Calculated properties

formula  case  method  remark  adsorption energy before reaction (negative if bound) [eV]  reaction energy (from the separated reactants to the product) [eV]
dimer-reconstructed Si(100)-(2×1) surface with each dimer atom capped by one H  etch step H2O2(g) → H2O (near the surface, with no covalent bond to it) + O (on the site's own Ge and its neighbour Si), with the surface's Ge-Si (the named bond) parted (the first reaction of H2O2 near the Ge-Si dimer bond of (*Si)2(*SiH)GeH; Ge in place of the reacting Si atom), 1.18 nm² slab cell  rev-vdW-DF2//r²SCAN+rVV10  not checked against measurements  -0.21  -4.43